DFT results

DFT (r2SCAN) run on orthorhombic TiTa₂Si₆ (C222), under uniaxial strain of -1% in the [010] direction finished: volume = 14.2 Å³ per atom